We ran RPBE ΔSCF on r2SCAN+rVV10 geometries on a C atom (bonded to 2 O and C) of intact adsorbed EtCOOH on (111)-oriented CoSi2 with a bare surface ending in the atomic planes Si, Co, Si (adsorbate coverage of 0.91 per nm²) (remark: its lab check passed, but had no case like this; at best metastable, as a reacted form is lower) and found that its EB(C 1s) (EF = 0, calibrated to one experimental line) is 287.41 eV.
We ran PBEsol ΔSCF on r2SCAN+rVV10 geometries on a C atom (in C3H8ClOSi; bonded to 2 H and 2 C) of the adsorbed product of the step O-Si(nPr)Cl2* + H2O → O-Si(nPr)Cl(OH)* + HCl (earlier: Si(nPr)Cl3 binds at O-H and loses Cl as HCl) on α-cristobalite SiO2(101) with 4.9 single silanols per nm² (coverage 0.61 per nm²) (remark: its lab check passed, but had no case like this; the product may have lower forms) and found that its C 1s core ionization energy (relative to the vacuum level of the surface with no adsorbate, calibrated using one experimental peak) is 290.30 eV.
When a C atom (in CH3Zn; bonded to 3 H and Zn) of reacted ZnMe2 (split into CH3Zn (on Si) and CH3 (on Si)) on clean Si(100)-p(2×2) with buckled dimers (adsorbate coverage of 0.85 per nm²) is calculated with PBEsol ΔSCF on r2SCAN+rVV10 geometries (remark: its lab check passed, but had no case like this; other products may be lower), the C 1s core ionization energy (relative to the vacuum level of the surface with no adsorbate, calibrated using one experimental peak) is 288.63 eV.
We ran r2SCAN ΔSCF on r2SCAN+rVV10 geometries on a C atom (bonded to 3 H and N; C-N 1.46 Å) of intact adsorbed Hf(NMe2)4 on bare monoclinic-phase ZrO2 (-111) substrate (adsorbate coverage of 0.75 per nm²) (remark: its lab check passed, but had no case like this) and found that its C 1s core ionization energy (relative to the vacuum level of the surface with no adsorbate, calibrated using one experimental peak) is 290.67 eV.